* near-interface Sb_Si in SiO2/4H-SiC (polar faces), SiO2 on carbon-face (000-1) 4H-SiC, site in the SiC 1.3 Å away from interface 2, with 4 nearest-neighbour C: HISS (remark: one site in one model; one charge is only metastable; the same calculation in HSE06 missed its lab check) +1/0 CTL referenced to the 4H-SiC VBM 4.13 eV